crystal & space group & case & theory & result \\
\hline
HfZrTi$_{2}$O$_{8}$ & C222 & neutral titanium monovacancy, simulation box of 36 atoms & WC & net spin moment of the cell 2 μB; largest spin moment on one atom 0.898 μB \\
SnSi4C5 & P3m1 & N substituting for C (site 3 of 5), 1 in 20 & GGA-PBEsol & calculated gap between filled and empty levels 0.000 eV \\